Task: estimate the DFT-r2SCAN result for an O atom (bonded to 1 In, 1 Ga and 2 Zn; 3.96 Å from the defect) at interstitial H (charge +1; as a hydroxyl; nearest metals Zn at 2.3 Å, Ga at 2.4 Å, Zn at 2.8 Å, In at 3.0 Å and Ga at 3.1 Å) in InGaZnO$_{4}$ with an amorphous structure (remark: such values missed their lab check; a learned potential made the glass; the structure isn't a minimum in HSE06; includes a lasting rearrangement of the glass).
Answer: ¹⁷O quadrupolar coupling constant C_Q -3.64 MHz and quadrupolar asymmetry parameter η$_{Q}$ 0.51

Q: What does PBEsol ΔSCF on r2SCAN geometries give for Rh incorporated on the Zr sublattice in baddeleyite (zirconia) (charge -1, atom: Zr with 7 O at 2.06 to 2.30 Å, 3.6 Å from the defect) (remark: such values missed their lab check, which had only other elements)?
A: The ΔE$_{B}$(Zr 3d) relative to the perfect crystal is -0.41 eV.

Q: What does transition-state theory on rev-vdW-DF2//r2SCAN+rVV10 give for the reaction C5H14NSi* + H2O → SiMe3(NMe2) + OH* at a full inhibitor layer of (dimethylamino)trimethylsilane (bound by SiMe3(NMe2) → SiC5H14N* + ½ H2; 2.0 per nm²) on bare W(110) (1.48 nm² cell, gas at 10 Pa) (remark: r2SCAN+rVV10 missed its lab check on layers' densities and losses; the loss may only thin the layer)?
A: The log10 of the site-normalized net reaction rate in s⁻¹ at 150 °C, with competing channels neglected is -2.6, the log10 of the site-normalized net reaction rate in s⁻¹ at 250 °C, with competing channels neglected is -2.0, the log10 of the site-normalized net reaction rate in s⁻¹ at 350 °C, with competing channels neglected is -1.5 and the log10 of the site-normalized net reaction rate in s⁻¹ at 450 °C, with competing channels neglected is -1.2.

Q: What does r2SCAN on HSE06 geometries give for Au incorporated on the Zn sublattice in zinc oxide (charge 0, spin 1/2, about Cs symmetry, nucleus: Zn with 4 O at 1.95 to 2.02 Å, 2.97 Å from the atom with the most spin, mean of 2 alike) (remark: the isotropic part lacks core polarization)?
A: The ⁶⁷Zn Fermi contact parameter a is -7.47 MHz and the Zn-67 anisotropic HFCC A$_{dip}$ (A∥ = A$_{iso}$ + 2A_dip) is -0.73 MHz.

Task: estimate the ωB97M-V//ωB97X-D3(BJ) result for the gas-phase dissociative ionization e⁻ + SiH(OEt) → Si(OEt)⁺ + H + 2 e⁻ (remark: not checked against measurements).
Answer: thermochemical threshold at 0 K 9.13 eV

Q: What does HISS give for interstitial H in a non-crystalline In-Ga-Zn mixed oxide (In:Ga:Zn = 1:3:6 by moles of metal) (S3 (154-atom structural model)) (remark: a learned potential made the glass; the activation energy is too high, to judge by measurements)?
A: The long-range diffusion barrier relative to the most stable site, q = +1 is 1.42 eV.

Task: estimate the rev-vdW-DF2 result for S substituting for one Mo atom 2.3 Å beneath the stepped Mo(321) surface (remark: this method missed its lab check on pure metals).
Answer: substitution energy ΔE$_{sub}$ (S reservoir: H$_{2}$S gas minus H$_{2}$, Mo reservoir: solid Mo) 0.82 eV and energy of segregation from the corresponding site 4.0 Å deep to this site (negative if favorable) -0.30 eV

Task: estimate the r2SCAN+rVV10 result for the reaction O-H* + (O)2Sn(NMe2)2* → (O)3Sn(NMe2)* + HNMe2 (later ligand exchange; following O-H* + Sn(NMe2)4 → O-Sn(NMe2)3* + HNMe2 and then O-H* + O-Sn(NMe2)3* → (O)2Sn(NMe2)2* + HNMe2; the grafted Sn is bonded to two O of the surface) on amorphous SiO2 with 4.1 OH per nm² (1.45 nm² cell) (remark: one patch of a glass that a learned potential made).
Answer: Bader atomic charge Q(O) of the reacting atom in the transition-state structure -1.52 e, Bader atomic charge Q(H) of the reacting atom in the transition-state structure 0.62 e, Bader atomic charge Q(Sn) of the reacting atom in the transition-state structure 2.27 e and Bader atomic charge Q(N) of the reacting atom in the transition-state structure -1.19 e